BN [P6_3mc], 1/3[-12-10](10-10) slip, interplanar spacing 1.47 Å at the slip plane
functional: HSE06 on r2SCAN geometries
remark: not checked against measurements; the true top may lie between two points
unstable stacking energy, atoms relaxed laterally as well as along the fault normal: 4270 mJ/m²

bare (110) face of tungsten, reaction [C2H3O2]* + Hf(MeCp)2Me(OMe) → Me* + [C2H3O2]Hf(MeCp)2(OMe)* (Hf(MeCp)2Me(OMe) = methoxo(methyl)bis(methylcyclopentadienyl)hafnium) at a full inhibitor layer of acetic acid (bound by AcOH → C2H3O2* + ½ H2; 7.4 per nm²), supercell area of 1.48 nm²
functional: optB88-vdW//r2SCAN+rVV10
remark: not checked against measurements; from a constrained structure, not a true saddle
transition-state energy relative to the separated reactants: 6.13 eV

amorphous In-Ga-Zn-O (In:Ga:Zn = 2:1:3), Zn atom (bonded to 5 O at 1.92 to 2.50 Å), quenched sample no. 1, free of defects
functional: r2SCAN meta-GGA
remark: such values missed their lab check; a learned potential made the glass
C_Q(⁶⁷Zn): -22.0 MHz
quadrupolar asymmetry parameter ηQ: 0.53

AbA BcB-stacked parallel heterobilayer of WS2 atop MoS2, sites lettered from the bottom, anions in capitals, strained to a common lattice, in an applied vertical field D/ε0, positive upward, atoms held fixed, steps are vacuum above minus below, without the applied field's own drop
functional: rev-vdW-DF2
remark: not checked against measurements
electrostatic potential difference at 2 V/nm (above minus below, excluding the applied field's own drop): 2056.3 mV

surface reaction Mo(C6H6)2_ads → Mo(C6H6)_ads + C6H6_ads on Mo(110) with a H precoverage of 11.4 × 10¹⁴ atoms/cm², A = 1.75 nm²
functional: r2SCAN+rVV10//rev-vdW-DF2
remark: the same calculation in rev-vdW-DF2 missed its lab check on clean surfaces' barriers; the clean surface's value is doubtful; DFT didn't follow the whole path; it binds differently on the clean surface
ΔETS relative to the clean surface (gas-phase reference for both): 1.43 eV

CH3C(C)CHCC* dissociation into CH3C(C)CHC* and C* on Ru(0001)
functional: r2SCAN+rVV10//rev-vdW-DF2
remark: the same calculation in rev-vdW-DF2 missed its lab check
transition-state energy relative to the adsorbed reactant: 1.27 eV

Cu [Fm-3m], free-standing 3.03 nm thick (110) film, 24 atomic layers
functional: r2SCAN meta-GGA
density of states at the Fermi level: 0.274 states/(eV atom)

hydroxylated (101) surface of α-cristobalite SiO2, initially with 4.9 single silanol groups nm⁻², after adsorbing 3.7 HCl nm⁻², cell area 1.63 nm²
functional: HSE06//r2SCAN+rVV10
highest occupied state of the slab relative to the vacuum level: -8.24 eV
lowest unoccupied state of the slab, referenced to the vacuum level: -1.99 eV